Computed values

Within r2SCAN+U, the FeNd3O6 (131) surface in Cmc2_1 (remark: may be polar) is found to have a surface energy σ of 1.22 J/m^2. the AlInCu2Te4 (101) surface in I-4 was studied in DFT-r2SCAN, where its surface energy σ equals 0.39 J/m^2. Within DFT-r2SCAN, the Zn4Mg7CaO12 (11-20) surface in P3m1 is found to have a surface energy σ of 2.12 J/m^2. Within r2SCAN+U, the (10-10) surface of 2H-BaNiO3 in P63/mmc (no spin) is found to have a surface energy σ of 0.69 J/m^2. Within DFT-r2SCAN, the Ga2Sc3Ge3 (310) surface in I4cm is found to have a surface energy σ of 0.96 J/m^2. Within DFT-r2SCAN, the PdCa4O6 (12-32) surface in R-3c is found to have a surface energy σ of 1.30 J/m^2. Within r2SCAN+U, the (100) surface of SrMg24Zn3Ni4O32 in I4/mmm is found to have a surface energy σ of 0.98 J/m^2. Within DFT-r2SCAN, the Au4Bi2O5 (001) surface in Pnna is found to have a surface energy σ of 0.52 J/m^2. Within RPBE, the δ-SnAu (21-30) surface is found to have a surface energy σ of 0.43 J/m^2. Within DFT-r2SCAN, the marcasite-type RuTe2 (001) surface is found to have a surface energy σ of 1.05 J/m^2. the Ga3SiCN3 (100) surface in Pmn2_1 was studied in r2SCAN+rVV10, where its surface energy σ equals 2.36 J/m^2. the SnLi2SiS4 (101) surface in I-42m was studied in r2SCAN+rVV10 (remark: perhaps lowered by a distortion), where its surface energy σ equals 0.68 J/m^2. Within DFT-r2SCAN, the perovskite LuLaO3 (121) surface is found to have a surface energy σ of 1.20 J/m^2. Within DFT-r2SCAN, the (001) surface of Hf2SiAs3 in P-4m2 is found to have a surface energy σ of 0.86 J/m^2. the MoNa3O4 (001) surface in Pmn2_1 was studied in r2SCAN+U+rVV10, where its surface energy σ equals 0.56 J/m^2. The (221) surface of Er3GaS6 in Cmc21 was studied in DFT-r2SCAN, where its surface energy σ equals 0.61 J/m^2.